DFT results

crystal	symmetry	system	method	remark	result
half-monolayer (2×1) phase of O in triply coordinated sites on Mo(110)	-	C atom (in C11H13Hf; bonded to 3 H and Hf) of reacted HfCp2Me2 (split into C11H13Hf (on O) and CH3 (on Mo)), surface coverage 0.89 nm⁻²	PBEsol ΔSCF on r2SCAN+rVV10 geometries	not checked against measurements; other products may be lower	core-level C 1s binding-energy shift (relative to C bonded to 3 H and Hf in gaseous HfCp2Me2, after adding the adsorbate-free surface's work function) -0.62 eV
amorphous InGaZnO4 with a low mass density of 5.24 g cm⁻³	-	Zn atom (with a share of the trapped electrons; neighbours O at 1.93, 1.97 and 2.09 Å; nearest metal Ga at 2.51 Å; 1.72 Å from the defect) at an O vacancy (charge 0; the missing O was bonded to 1 In, 1 Ga and 1 Zn; nearest metals Ga at 1.5 Å, Zn at 1.7 Å, In at 2.3 Å, Zn at 3.0 Å and Zn at 3.2 Å)	DFT (r2SCAN)	not checked against measurements; a learned potential made the glass; the structure isn't a minimum in HSE06; with the core hole its sign may differ	Zn 1s binding energy shift in the initial-state approximation, relative to the Zn mean in the pristine film 0.46 eV; initial-state chemical shift of the Zn 1s XPS binding energy from the same atom's defect-free value 0.77 eV
cyclo[CH(CH2CH3)CH2CH2CH2CH2](ads) on Ir(111)	-	-	rev-vdW-DF2	this method missed its lab check on binding energies	ΔG of adsorption at 200 °C and a pressure of 10 Pa, harmonic adsorbate model 0.35 eV; ΔG of adsorption at 300 °C and a pressure of 10 Pa, harmonic adsorbate model 0.62 eV; ΔG of adsorption at 400 °C and a pressure of 10 Pa, harmonic adsorbate model 0.88 eV
4H-SiC	P63mc	P on Si's site next to a vacancy of Si, 4H polytype, charge -2, spin 1/2, on the hexagonal site of Si and the quasi-cubic site of Si, about C1 symmetry, nucleus: Si with 4 C at 1.83 to 1.91 Å, 1.83 Å from the atom with the most spin, the higher in isotropic coupling's size of 2 such	r2SCAN on HSE06 geometries	the isotropic part lacks core polarization	²⁹Si isotropic hf coupling (Axx + Ayy + Azz)/3 29.1 MHz; anisotropic ²⁹Si hyperfine constant b (A∥ = a + 2b) 1.11 MHz
aqueous-phase water attack that cleaves the Si-O bond of a low-k carbon-doped oxide model (the Si(OSiH3)(CH3)2-OSiH3 cluster)	-	associative pathway in pure water, 3 extra explicit H2O	ωB97M-V/SMD//B3LYP-D4	this method missed its lab check	E_elec(RC) rel. to isolated reactants -28.7 kJ/mol; electronic energy of the Si–O bond-forming first transition state with respect to the separated reactants 67.9 kJ/mol; electronic energy of formation of the first intermediate (adduct) from the isolated reactants 60.6 kJ/mol; TS2 electronic energy (H transfer, vs. free reactants) 66.6 kJ/mol; ΔE_elec of INT2 (adduct) vs. separated reactants 66.0 kJ/mol; electronic energy of the third transition state relative to the separated reactants (Si-O breaks and 2 H transfers) 73.7 kJ/mol
reaction Co(acac)2(g) + 2 SiH3CH3(g) → CoSi2(s) + 4 C2H2(g) + 4 CO(g) + 9 H2(g)	-	acac: acetylacetonate	r2SCAN+rVV10//rev-vdW-DF2	this method missed its lab check, putting depositions too far uphill	electronic energy of reaction 17.40 eV; reaction free energy at 200 °C with each gas at 1 bar 6.33 eV; reaction free energy at 300 °C with each gas at 1 bar 4.43 eV; reaction free energy at 400 °C with each gas at 1 bar 2.50 eV
solid Zr(C5Me5)(BH4)3	-	2 formula units per primitive cell of the P-1 molecular crystal	r2SCAN+rVV10//rev-vdW-DF2	the same calculation in rev-vdW-DF2 missed its lab check on differences between like compounds	E_sub (no ZPE or thermal corrections) 104.2 kJ/mol; sublimation enthalpy at 298 K from the static energy with a −2RT correction 99.3 kJ/mol
isolated Ni⁰–Rb⁰ atom pair	-	lowest-energy state found, zero impact parameter, as a function of c.m. collision energy	scalar-relativistic MP2	not checked against measurements	turning-point distance for a collision energy of 30 eV 1.249 angstrom; turning-point distance for a collision energy of 100 eV 1.007 angstrom; turning-point distance for a collision energy of 300 eV 0.800 angstrom; turning-point distance for a collision energy of 1000 eV 0.588 angstrom; turning-point distance for a collision energy of 3000 eV 0.4083 angstrom
TaCl5(ads) on freestanding ML-MoS2	-	non-dissociative adsorption, θ = 0.72 nm⁻²	ωB97M-V//r2SCAN+rVV10	not checked against measurements	binding energy to the surface (negative if bound) -0.59 eV
tetragonal BaTiO3	P4mm	Al on Ti's site, with the pure elements as reservoirs	rev-vdW-DF2 with HSE06 band edges	the perfect host is probably unstable at 0 K; not checked against measurements	formation energy (EF = Eg/2) 2.15 eV; thermodynamically stable charge state at EF = E_VBM + Eg/2 -1 e
La-Ta co-doped m-Hf0.5Zr0.5O2 (P21/c), 6.25 cat% La and 6.25 cat% Ta	-	zero pressure, one Hf14Zr14La2Ta2O64 SQS	DFT (LDA)	not checked against measurements	shortest pseudocubic lattice parameter 5.100 angstrom; intermediate-length cell edge in the pseudocubic setting 5.192 angstrom; maximum pseudocubic lattice parameter 5.243 angstrom
CH4/Pt(111) adsorption system	-	-	detailed balance with unit sticking on rev-vdW-DF2	this method missed its lab check on binding energies	lg(k_des/s⁻¹) at T = 200 °C 11.4; lg(k_des/s⁻¹) at T = 300 °C 11.5; lg(k_des/s⁻¹) at T = 400 °C 11.5